Q: What does r²SCAN+rVV10 give for Cs₆MoP₄ in P6₃mc, #186?
A: The mean Bader basin volume (Cs) is 39.4 Å³, the mean Bader basin volume (Mo) is 16.9 Å³ and the mean Bader basin volume (P) is 39.0 Å³.

Task: estimate the r2SCAN result for SrTaS₃ in Pnma, #62.
Answer: quadrupole coupling size (Ta) 1083 MHz and highest NQR line (Ta) 228 MHz

Q: What does r²SCAN+U give for Sr10Fe10O29 in Pmmm?
A: The energy of formation is -2.27 eV per atom.

Task: estimate the r2SCAN result for NaCu₄Sb₂ in R3̄m, #166.
Answer: plasma frequency 4.42 eV, rms Fermi velocity 7.66 ×10⁵ m/s, resistivity times mean free path 20.9 ×10⁻¹⁶ Ω m², lowest plasma frequency 0.57 eV, highest plasma frequency 5.40 eV and resistivity times mean free path along best axis 14.1 ×10⁻¹⁶ Ω m²

Task: estimate the r2SCAN result for Mg₆In₂Ga in P6̄2m, #189.
Answer: volume 21.7 Å³ per atom

Task: estimate the HSE06 result for Co₂(TeO₃)F₂ in Pnma, #62.
Answer: sizes of the largest moments within atomic spheres (Co) 2.63 μB

Q: What does r²SCAN shifted to the HSE06 gap give for CsKPoO₃ in P3̄m1, #164?
A: The refractive index at 589 nm (across c) is 1.89 and the refractive index at 589 nm (along c) is 1.78.

Q: What does r2SCAN give for CuReF6 in P-1?
A: The mean Bader basin volume (Cu) is 9.3 Å³, the mean Bader basin volume (Re) is 11.2 Å³ and the mean Bader basin volume (F) is 13.6 Å³.